DFT results

[r²SCAN] 2H-MoS2 in P63/mmc, F on S's site next to O on S's site, 2H polytype, at the measured lattice, charge -1, Cs symmetry: average O–Mo bond length over 3 bonds to the defect O = 2.040 angstrom, average F–Mo bond length over 2 bonds to the defect F = 2.136 angstrom, total magnetic moment (spin contribution) = 0 μB